DFT results

compound & symmetry & system & method & result \\
\hline
CSe$_2$ (carbon diselenide) & Cmce & - & r2SCAN+D3(BJ) & ΔE relative to P42/mnm -20.40 meV per atom \\
ordered GaSb$_{0.25}$As$_{0.75}$ & Cm & +3% uniaxial strain along [001] & r²SCAN & length of lattice vector a 15.25 Å; lattice parameter b 4.049 Å; cell parameter along the c axis 7.271 Å; density ρ 5.262 g/cm3; mean nearest-neighbour distance 2.492 Å; smallest first-neighbour distance of gallium 2.467 Å \\